DFT results

V2Fe3Ge2 (R3m) by r2SCAN shifted to the HSE06 gap => static refractive index n(0) 5.12, ε∞ 26.3, refractive index n (λ = 589 nm) 6.84, optical anisotropy Δn in the long-wavelength limit 0.086, optical anisotropy Δn (589 nm) 0.985, photon energy hν at the 1 per micron onset of direct absorption 1.58 eV
C9H6BrNO (C2/c) by r2SCAN+rVV10 => convex hull distance ΔE_hull 292 meV/atom, cohesive energy 5.23 eV per atom, density 1.97 g/cc
Rh3ZnIn3 (R-3m) by DFT (r2SCAN) => electronic DOS at the Fermi energy 0.39 per eV per atom
La2GaAl3 (Fmmm) by DFT (r2SCAN) => absorptive part of the interband relative permittivity at 3 eV 13, absorptive part of the interband relative permittivity at 5 eV 9.6
Zr2WGe2 (P4/mbm) by DFT (r2SCAN) => Ge–Ge nearest-neighbor distance 2.54 angstrom, minimum tungsten–germanium bond distance d_min 2.66 angstrom, minimum zirconium–germanium bond distance d_min 2.68 angstrom
Cs2KYAs2 (Ibam) by r2SCAN+rVV10 => magnitude of e²qQ/h at the As site 40.7 MHz, highest ν_NQR(As) 20.3 MHz
PtAuBi6 (R-3) by r2SCAN+rVV10 => average Bader charge of Pt -0.94 e, average Bader charge of Au -0.69 e, average Bader charge of Bi 0.27 e
AgCrS2 (silver chromium disulfide) (R3m) by DFT (r2SCAN) => mean Cr spin magnetic moment including the spin polarization it induces 3 μ_B
Ca2(SO4)(OH)2 (C2/c) by DFT (r2SCAN) => average atomic basin volume of calcium from Bader analysis 12.5 Å3, average atomic basin volume of hydrogen from Bader analysis 2.5 Å3, average atomic basin volume of sulfur from Bader analysis 3.5 Å3, average atomic basin volume of oxygen from Bader analysis 17.4 Å3
KVCl2F2 (Cmmm) by r2SCAN+U => density-of-states mass of conduction electrons 11 m_0, effective density of states in the conduction band at room temperature 8.5e+20 cm^-3, energy of the next same-spin conduction band above the lowest conduction band 0.01 eV, effective hole mass 17 m_0, density of states effective mass of holes 14 m_0, effective density of states in the valence band at room temperature 1.3e+21 cm^-3
ZnSiP (C2/m) by r2SCAN shifted to the HSE06 gap => real part of the refractive index for E ∥ b at 589 nm 3.39, refractive index at 589 nm normal to the bc plane 3.56, nc(589 nm) 4.12
Mg4Ir (I4/m) by DFT (r2SCAN) => average Bader charge of Mg 1.41 e, average Bader charge of Ir -5.63 e
AgAuAl2Te4 (I-42m) by r2SCAN+rVV10 => formation energy -0.32 eV per atom
PdCu2 (I4/mmm) by DFT (r2SCAN) => average atomic basin volume of palladium from Bader analysis 15.6 Å3, average atomic basin volume of copper from Bader analysis 11.1 Å3
Cu2NiAl (Pmmn) by DFT (r2SCAN) => absorptive part of the interband relative permittivity at 3 eV 9.2, absorptive part of the interband relative permittivity at 5 eV 8.3
Ta2Co2RuIrZn2 (P-4m2) by DFT (r2SCAN) => small-sphere absorption in water over the 400–700 nm range 8.3 μm²/μm³, small-sphere absorption in water over the 700–1350 nm range 4.2 μm²/μm³
Sr3(SeO3)2Cl2 (C2) by DFT (r2SCAN) => average Bader charge of Sr 1.67 e, average Bader charge of Se 2.03 e, average Bader charge of Cl -0.83 e, average Bader charge of O -1.24 e
β-copper pyroarsenate by r2SCAN+U => net magnetic moment μ 0.00 μB/atom
Zr2Cr4Al3C3 (C2/c) by DFT (r2SCAN) => elastic constant C44 129 GPa, elastic constant C55 129 GPa, elastic constant C66 137 GPa, elastic constant C15 -1.6 GPa, elastic constant C25 -4.2 GPa, elastic constant C35 -2.1 GPa
Sc2CoNi3 (R-3m) by DFT (r2SCAN) => net magnetic moment μ 0.21 μB/atom
MnPd6Cu2 (C2/m) by DFT (r2SCAN) => Mn 3d partial density of states at the Fermi level per eV per Mn atom 0.12, Pd 4d partial density of states at the Fermi level per eV per Pd atom 0.66, Cu 3d partial density of states at the Fermi level per eV per Cu atom 0.21
GdCrPoO6 (P-31c) by DFT (r2SCAN) => mean Gd spin magnetic moment including the spin polarization it induces 6.99 μ_B, mean Cr spin magnetic moment including the spin polarization it induces 2.7 μ_B
C13H7CdNO5 (P-1) by r2SCAN+rVV10 => Vzz(N) -4.73 ×10²¹ V/m², ηQ(N) 0.21, magnitude of e²qQ/h at the N site 2.34 MHz, highest ν_NQR(N) 1.88 MHz, Vzz(Cd) -4.75 ×10²¹ V/m², ηQ(Cd) 0.67
Ti4WRu5 (P4/mmm) by DFT (r2SCAN) => Vzz(W) 3.21 ×10²¹ V/m², ηQ(W) 0.00
CsCN7 (cesium 5-azidotetrazolate) (P212121) by DFT (r2SCAN) => elastic constant C44 4.4 GPa, elastic constant C55 6.4 GPa, elastic constant C66 8.0 GPa
VMo5 (Cmmm) by DFT (r2SCAN) => formation energy -0.08 eV per atom
TiTaAuC (R3m) by DFT (r2SCAN) => minimum titanium–carbon bond distance d_min 2.14 angstrom, minimum tantalum–carbon bond distance d_min 2.15 angstrom, minimum titanium–gold bond distance d_min 2.86 angstrom
Mo5Rh4Pd (P4/mmm) by DFT (r2SCAN) => G 146 GPa, modulus of elasticity 373 GPa, Poisson's ratio 0.28, density 11.4 g/cc, bulk modulus B 279 GPa, universal anisotropy index A^U 0.93
PdPtCuSn (I-4m2), recoil-free γ-ray resonance absorption by tin-119 by DFT (r2SCAN) => δ(Sn) relative to CaSnO3 or SnO2 1.33 mm/s, Mössbauer quadrupole splitting of tin 0.44 mm/s, Vzz(Sn) -5.31 ×10²¹ V/m², ηQ(Sn) 0.00
Y3CoSi2 (Pnma) by DFT (r2SCAN) => plasma frequency ωp 1.68 eV, vF,rms 2.17 ×10⁵ m/s, figure of merit ρ0λ 40.3 ×10⁻¹⁶ Ω m², minimum plasma frequency 0.91 eV, maximum Drude plasma frequency 2.48 eV, product of bulk resistivity and mean free path (ρ0λ) along the optimal axis 20.0 ×10⁻¹⁶ Ω m²
NbFeIrAl (F-43m) by DFT (r2SCAN) => formation energy -0.56 eV per atom
Cs3BiO3 (P213) by hybrid DFT (HSE06) => calculated energy band gap 4.29 eV